{"formula": "orthorhombic TiVGe2", "sg": "Pmm2", "xc": "PET-OMAD-S (machine-learned potential)", "volume [Å³ per atom]": 14.7}